Compound; Case; Functional; Remark; Result
a-SiO2 slab with 4.1 surface OH per nm²; "MoO2Cl2 adsorbed on a full inhibitor layer of pinacolborane (bound by HBpin + H* → BC6H12O2* + H2; 2.8 per nm²), less one molecule per cell,, cell footprint 1.45 nm²"; r²SCAN+rVV10; "not checked against measurements; one patch of a glass that a learned potential made; the slab has a lower form"; adsorption energy of the intact molecule, negative when bound -0.64 eV
low-density a-InGaZnO4 (ρ = 5.24 g/cm³); Zn atom (bonded to 4 O at 1.92 to 2.12 Å), no defects, quench #8; r²SCAN with semicore states; "such values missed their lab check; a learned potential made the glass"; ⁶⁷Zn C_Q 37.4 MHz